DFT results

Au2Ti (I4/mmm, No. 139)
functional: r2SCAN meta-GGA
magnetic moment per atom: 0.00 μB per atom

NiCaO3 (R-3, No. 148)
functional: r²SCAN+U
magnetic moment per atom: 0.00 μB per atom

MnVO(AsO4) (C2/c)
functional: r2SCAN meta-GGA
magnetic moment per atom: 0.00 μB per atom

V2OF5 (C2, No. 5)
functional: r²SCAN+U
remark: the magnetic order is undecided
magnetic moment per atom: 0.38 μB per atom